When InSb (F-43m) is measured, the thermal conductivity is 0.16 W/(cm K), or 16 W/(m K) (300 K, lattice part, n-type) and the thermal conductivity is 18 W/(m K) (1e+17 carriers per cm³, 273 K, n-type). When unstrained InSb (F-43m) is measured, the thermal conductivity is 0.17 W/(cm K) (273 K). According to DFT (r2SCAN), zinc-blende indium antimonide [F-43m] (+2.4% uniaxial strain along [001]) has a lowest optical phonon at the zone centre (negative if imaginary) of 171.2 cm⁻¹, a mean lattice thermal conductivity at 300 K of 15.78 W/(m K), a lattice thermal conductivity across the c axis at 300 K of 15.63 W/(m K), a lattice thermal conductivity along the c axis at 300 K of 16.08 W/(m K) and a mean lattice thermal conductivity at 300 K with a single isotope of each element of 15.89 W/(m K).
According to PET-OMAD-S (machine-learned potential), CdZn2SSe2 [I-4m2] has a lowest optical phonon at the zone centre (negative if imaginary) of 48.48 cm⁻¹.
According to hybrid DFT (HSE06), Mg4ZnSn [P4/mmm] has a lowest optical phonon at the zone centre (negative if imaginary) of 89.35 cm⁻¹.
According to DFT-PBEsol, rutile VO2 [P42/mnm] has a lowest optical phonon at the zone centre (negative if imaginary) of -245.7 cm⁻¹.
According to PET-OMat-S (machine-learned potential), Zr2Ni4ZnAl [P-3m1] has a lowest optical phonon at the zone centre (negative if imaginary) of 108.1 cm⁻¹.
At the SevenNet-l3i5 (machine-learned potential) level, LiAg4Br5 [I4/m] shows a lowest optical phonon at the zone centre (negative if imaginary) of 29.95 cm⁻¹.
At the PET-OMat-S (machine-learned potential) level, LaYCu2 [Fm-3m] shows a lowest optical phonon at the zone centre (negative if imaginary) of 67.83 cm⁻¹.
At the DFT (r2SCAN) level, AlBAs2 [R3m] (at 15 GPa) shows a lowest optical phonon at the zone centre (negative if imaginary) of 41.36 cm⁻¹.
According to DFT-PBEsol, V7Re [I4/mmm] has a lowest optical phonon at the zone centre (negative if imaginary) of 146.3 cm⁻¹.
At the DFT (r2SCAN) level, PdLiIn2 [Fm-3m] shows a lowest optical phonon at the zone centre (negative if imaginary) of 118.8 cm⁻¹.
According to MACE-MPA-0 (machine-learned potential), ZrIr2Ga [I4/mmm] (on the lattice of TiIr2Ga) has a lowest optical phonon at the zone centre (negative if imaginary) of 127.4 cm⁻¹.
At the GFN1-xTB (tight binding) level, Be3MgSeTe3 [R3m] shows a lowest optical phonon at the zone centre (negative if imaginary) of 49.96 cm⁻¹.
At the MACE-MPA-0 (machine-learned potential) level, Ga4BAs5 [R3m] (-0.5% uniaxial strain along [11-20]) shows a lowest optical phonon at the zone centre (negative if imaginary) of 43.87 cm⁻¹.
At the DFT-PBEsol level, Li2CdSiSe3Te [Cm] shows a lowest optical phonon at the zone centre (negative if imaginary) of 44.97 cm⁻¹, a mean electronic relative permittivity of 6.365 and a long-wavelength refractive index (mean over directions) of 2.523.
At the PET-OMat-S (machine-learned potential) level, Au3Ag [Pmm2] (at 3 GPa) shows a lowest optical phonon at the zone centre (negative if imaginary) of 44.97 cm⁻¹.
According to hybrid DFT (HSE06), PdNiGe [P4/nmm] (+0.5% uniaxial strain along [110]) has a lowest optical phonon at the zone centre (negative if imaginary) of 104.4 cm⁻¹.
According to DFT-PBEsol, BaCa4Te5 [C2/m] (-4.5% biaxial strain in the (001) plane, other dimensions held) has a lowest optical phonon at the zone centre (negative if imaginary) of 61.36 cm⁻¹, a mean electronic relative permittivity of 7.353 and a long-wavelength refractive index (mean over directions) of 2.712.
According to hybrid DFT (HSE06), Au3Ag2In [P-6m2] has a lowest optical phonon at the zone centre (negative if imaginary) of 32.94 cm⁻¹.
According to hybrid DFT (HSE06), Sc6AlN7 [Immm] (+0.8% biaxial strain in the (001) plane) has a lowest optical phonon at the zone centre (negative if imaginary) of -124.5 cm⁻¹.
According to hybrid DFT (HSE06), Ti3NbNi2 [Fmm2] has a lowest optical phonon at the zone centre (negative if imaginary) of 137.5 cm⁻¹.
According to PET-OMat-S (machine-learned potential), Pb3HgSnS5 [R3m] has a lowest optical phonon at the zone centre (negative if imaginary) of 19.86 cm⁻¹.
At the DFT-PBEsol level, Cu3InSnSe2 [R-3m] shows a lowest optical phonon at the zone centre (negative if imaginary) of 40.72 cm⁻¹, a resistivity from phonons at 300 K (in the basal plane) of 56.74 μΩ cm, a resistivity from phonons at 300 K (along c) of 56.42 μΩ cm, an electron-phonon coupling constant λ of 1.147 and an electrons' mean free path at 300 K of 2.552 nm.
At the DFT (r2SCAN) level, InYCu4 [F-43m] shows a lowest optical phonon at the zone centre (negative if imaginary) of 117.4 cm⁻¹.
According to PET-OMat-S (machine-learned potential), NaCaLuH6 [P-6] has a lowest optical phonon at the zone centre (negative if imaginary) of 41.34 cm⁻¹.
At the r²SCAN+rVV10 level, CdI2-type germanium diiodide [P-3m1] shows a lowest optical phonon at the zone centre (negative if imaginary) of 59.97 cm⁻¹.
At the DFT (r2SCAN) level, Cu2ZnSiS2Se2 [Fmm2] (-3% biaxial strain in the (001) plane) shows a lowest optical phonon at the zone centre (negative if imaginary) of 72.01 cm⁻¹.
At the DFT (r2SCAN) level, HfZr2SiO8 [I-42m] shows a lowest optical phonon at the zone centre (negative if imaginary) of 129.9 cm⁻¹, a mean electronic relative permittivity of 4.526, a long-wavelength refractive index (mean over directions) of 2.127 and a birefringence (extraordinary less ordinary index) of -0.076.
At the PET-MAD-S 1.6 (machine-learned potential) level, PtCoO2 [R-3m] (+1.2% biaxial strain in the (0001) plane) shows a lowest optical phonon at the zone centre (negative if imaginary) of 152.2 cm⁻¹.
At the r²SCAN+D3(BJ) level, orthorhombic CuGeO3 [Pmma] (remark: not the ground state; doubtful) shows a lowest optical phonon at the zone centre (negative if imaginary) of 54.98 cm⁻¹.
At the PBE0 level, Ag2ScGaSe4 [I-4] shows a lowest optical phonon at the zone centre (negative if imaginary) of 29.74 cm⁻¹.
According to DFT-PBEsol, Yb6NbO12 [R-3] (on the lattice of Y6NbO12) has a lowest optical phonon at the zone centre (negative if imaginary) of 83.81 cm⁻¹.
According to PET-OMat-S (machine-learned potential), magnesium germanium phosphide (MgGeP2) [P-4m2] (-1.5% uniaxial strain along [100]) has a lowest optical phonon at the zone centre (negative if imaginary) of 99.95 cm⁻¹.